Computed values

[transition-state theory on r2SCAN+rVV10] isolated Mo adatom on Cu(100) whose top layer contains Pt at a fraction of 1/4 (remark: not checked against measurements; functionals disagree on its spin; the added element's arrangement is assumed; the prefactor is assumed, and may be tenfold off): rate per path of the adatom exchange mechanism with a surface-layer atom at 25 °C = 0.16 s⁻¹, rate per path of the adatom exchange mechanism with a surface-layer atom at 100 °C = 74 s⁻¹, rate per path of the adatom exchange mechanism with a surface-layer atom at 250 °C = 81000 s⁻¹, rate per path of the adatom exchange mechanism with a surface-layer atom at 400 °C = 3.9e+06 s⁻¹
[RPBE//r2SCAN+rVV10] amorphous InGaZnO4 with 6.9 OH/nm², reaction O-H* + O-Ti(OiPr)3* → (O)2Ti(OiPr)2* + iPrOH (later ligand exchange; following O-H* + Ti(OiPr)4 → O-Ti(OiPr)3* + iPrOH; the grafted Ti is bonded to one O and one OH of the surface), 1.16 nm² cell (remark: not checked against measurements; one patch of a glass that a learned potential made): ΔE_rxn (separated products) = -0.35 eV, ΔE_rxn (adsorbed products, before desorption) = -0.01 eV, desorption energy of the gaseous product = -0.34 eV
[transition-state theory on rev-vdW-DF2//r2SCAN+rVV10] clean Mo(110), reaction Mo(NMe2)4 → C8H23MoN4* + H* (by C-H scission; Mo(NMe2)4 = tetrakis(dimethylamido)molybdenum) at a full inhibitor layer of butanethiol (bound by BuSH → C4H9S* + ½ H2; 5.9 per nm²), 1.54 nm² cell, gas at 10 Pa (remark: not checked against measurements; a structure isn't fully relaxed; from a constrained structure, not a true saddle; its electronic state is in doubt; the final products' energy is unknown; the inhibitors move aside, over an unknown barrier; with estimated vibrations): log10 of net reaction events per site per second at 150 °C, disregarding competing reactions = -84.9, log10 of net reaction events per site per second at 250 °C, disregarding competing reactions = -69.7, log10 of net reaction events per site per second at 350 °C, disregarding competing reactions = -59.4
[HSE06-D3//r2SCAN+rVV10] AlMe3 adsorbed on fluorinated wurtzite ZnO(0001), with 5.6 bridging F per nm², coverage 0.92 per nm², intact (remark: not checked against measurements; the slab has an unscreened polarization field; at best metastable, as a reacted form is lower in r2SCAN+rVV10; a bond of the surface opens): E_ads (vs. ½ Al2Me6) = -1.43 eV
[r2SCAN molecular dynamics] initially clean Si(100)-p(2×2) (asymmetric dimers) with 5.1 Cl/nm² added, recoil ejection of Cl from the surface, kick along the outward normal to the Cl atom, which has 1 Cl-Si bond to the surface and is outermost, 1.18 nm² cell at 0 K, one trajectory after a recoil of 5.105 eV: maximum force opposing ejection of the Cl atom = 2.71 eV/Å, vertical rise Δz of Cl at maximum force = 0.60 Å, ejection angle from the surface normal as the Cl clears the surface = 23 degrees, in-plane kinetic energy of Cl on leaving the surface = 0.06 eV, kinetic energy in the slab upon escape of the chlorine atom = 0.36 eV, max atomic displacement (slab atoms, at the time of Cl escape) = 0.47 Å
[r2SCAN-D4//ωB97X-D3(BJ)] gaseous V(SH)2⁻, quintet, anion of: bis(sulfanyl)vanadium (remark: the triplet is spin-contaminated, so the true gap may differ much): E(triplet) − E(quintet) = 0.50 eV
[r2SCAN meta-GGA] bixbyite In2O3 (Ia-3), C on O's site next to Ga on In's site, charge +2, on the In site with 6 O at 2.13 to 2.23 Å (remark: such values missed their lab check): initial-state chemical shift of the oxygen 1s binding energy, referenced to the perfect host, for the atom with the 3rd highest value among 3 distinct kinds located 2.2 Å from the centre of the defect = 1.49 eV, initial-state O 1s core-level binding energy shift relative to the pristine crystal for an atom 2.2 Å from the defect center (2nd highest value among 3 inequivalent site types at that distance) = 1.56 eV, O 1s binding energy shift from the defect-free crystal in the initial-state approximation, for one atom 2.2 Å from the defect centre (highest value of 3 site types at this distance) = 2.73 eV, initial-state ΔBE(O 1s) vs. defect-free crystal (single atom at r = 2.3 Å from defect center) = 2.70 eV, initial-state ΔBE(O 1s) vs. defect-free crystal (single atom at r = 2.9 Å from defect center) = 1.03 eV, ΔE_B(O 1s) relative to the perfect crystal (initial state, mean of 2 atoms 3.5 Å from the defect centre) = 0.78 eV
[DFT-LDA] perovskite SrSnO3, (001) film at -3% biaxial strain, space group I4/mcm, pseudocubic axes a ≤ b, single domain at 0 K and fixed strain (remark: not checked against measurements): orientationally averaged static dielectric constant = 16.3, zero-frequency dielectric constant for E ⊥ film plane = 16.6, static relative permittivity along the a axis = 16.1, static permittivity in the b direction = 16.1, c-axis static κ = 16.6
[binary-encounter-Bethe (BEB) theory on Hartree-Fock orbitals with an ωB97M-V threshold] gaseous SnMe3(NEt2), name: (diethylamido)trimethyltin (remark: not checked against measurements): total electron impact ionisation cross-section at 8 eV = 0.121 Å², total electron impact ionisation cross-section at 10 eV = 0.577 Å², total electron impact ionisation cross-section at 12 eV = 1.35 Å², total electron impact ionisation cross-section at 15 eV = 3.36 Å², total electron impact ionisation cross-section at 20 eV = 9.23 Å², total electron impact ionisation cross-section at 30 eV = 17.7 Å²
[ωB97M-V//ωB97X-D3(BJ)] reactant complex of the gas-phase oxidative addition CoCp(CO) + NH3 → CoH(NH2)Cp(CO), triplet (remark: not checked against measurements): enthalpy relative to the separated reactants at 298 K = -53.8 kJ mol⁻¹
[rev-vdW-DF2 + harmonic transition-state theory] C out-diffusion at Si-terminated Mo3Si(110), 1.5 C atoms/nm², from its most stable site up to 2.15 Å deep to that on the surface (remark: not checked against measurements): log10 k (k in s⁻¹) at 200 °C = 7.1, log10 k (k in s⁻¹) at 300 °C = 8.2, log10 k (k in s⁻¹) at 400 °C = 8.9
[r2SCAN+rVV10] Ruddlesden-Popper Sr3Ti2O7 with 2 Zr for Ti in 2 formula units, lowest arrangement found, stress-free, space group P21/m (remark: not checked against measurements; its symmetry isn't settled): greatest distance of any O atom from its ideal site = 0.29 Å
[DFT (PBEsol)] Pca21-phase HfO2 doped with 6.25% La and 6.25% Sc (cation-site basis) and containing 3.12% compensating O vacancies (O-site basis), stress-free, one quasi-random Hf28La2Sc2O62 cell: average clamped static dielectric constant = 23.4, static k value along the long a-axis at fixed strain = 21.1, strain-clamped static dielectric constant ε_bb = 24.0, polar-axis (c) static dielectric constant, strain-clamped = 25.0
[LAK + Boltzmann transport with a constant mean free path] hexagonal HgPdLa (P-62m, no. 189), r2SCAN structure (remark: not checked against measurements): relative resistivity change in a transverse magnetic field (orbital effect, averaged over three axes, B times mean free path of 100 T nm) = 2.8 %, relative resistivity change in a transverse magnetic field (orbital effect, averaged over three axes, B times mean free path of 1000 T nm) = 66 %, orbital Δρ/ρ (B ∥ I, three-axis average, Bℓ = 100 T nm) = 1.2 %, orbital Δρ/ρ (B ∥ I, three-axis average, Bℓ = 1000 T nm) = 25 %
[ωB97M-V//ωB97X-D3(BJ)] the gas-phase dissociative electron attachment e⁻ + GeH2FCl → GeHFCl⁻ + H (remark: not checked against measurements): thermochemical threshold at 0 K = 0.56 eV
[r2SCAN+rVV10] Ir2 cluster adsorbed on clean TiN(100), unreacted with the surface (remark: this method missed its lab check): energy of the heaped or upright form less the flat-lying form = 1.18 eV
[PBEsol (partly with r2SCAN force constants) + T-matrix] α-Ga2O3 (R-3c), Hf on Ga's site, charge +1 (remark: not checked against measurements; the defect's scattering is probably a little low; a weak resonance can come from the cell's size): resonance frequency for phonon scattering = 2.8 THz
[ωB97M-V//ωB97X-D3(BJ)] ionizing collision of an electron with a free AsOF3 molecule producing AsF3 + O⁺ + 2e (remark: not checked against measurements): thermochemical threshold at 0 K = 16.40 eV
[PBE0-D3(BJ)] gas-phase reaction Sn(OEt)4 + HF → SnF(OEt)3 + EtOH (remark: not checked against measurements; the saddle lies below the separated products; the reactants first form a complex; the barrier from the reactants' complex may be much higher): H_TS − ΣH(separated reactants) at 298 K, one step = -36.0 kJ mol⁻¹, entropy of activation at 298 K and 1 bar (elementary step, from separated reactants) = -150 J/(mol K)
[HSE06 on r2SCAN geometries] amorphous In-Zn oxide (In:Zn = 1:1), O atom (bonded to 2 In and 2 Zn at 2.03 to 2.21 Å), defect-free, quenched sample 1 (remark: such values missed their lab check; a learned potential made the glass): electric quadrupole coupling constant C_Q of the O-17 nucleus = 2.36 MHz
[HSE06 ΔSCF on r2SCAN+rVV10 geometries] amorphous Al2O3 with 7.2 OH groups/nm², F atom (in a molecule with no bond to the surface; bonded to H; accepting 2 H bonds from O, donating an H bond to O) of intact adsorbed HF, coverage 0.90 per nm² (remark: not checked against measurements; one small patch, and a learned potential made the glass; the surface is metastable, as it has a lower form; at best metastable, as a reacted form is lower): F 1s binding energy shift relative to F bonded to H in gas-phase HF = -4.00 eV
[RPBE//rev-vdW-DF2] MoSi2(110) surface step Si2H6(a) → SiH3SiH2(a) + H(a) (tetragonal phase, Mo/Si-terminated) (remark: an adsorbate has partly split; it probably has a faster way to split): intrinsic activation energy of the surface step, from the adsorbed reactant = 0.82 eV
[binary-encounter-Bethe (BEB) theory on Hartree-Fock orbitals with an ωB97M-V threshold] gaseous As(NMe2)2, name: bis(dimethylamido)arsenic (remark: not checked against measurements): total electron ionization (EI) cross-section maximum = 19.3 Å², electron energy at the peak of the ionisation cross section = 72 eV
[rev-vdW-DF2] Cu(P(CH3)3)Cp adsorbed on Al-terminated θ-CuAl2(001) (remark: this method missed its lab check): formation energy (against Cu(P(CH3)3)Cp(g)) = -1.77 eV, formation energy relative to Cu(s), CH4(g), PH3(g) and H2(g) = 5.94 eV